Formula, Symmetry, Method, Calculated E_g^dir [eV]
CrVO4-type InO4P, "Cmcm, no. 63", DFT (r2SCAN), 3.565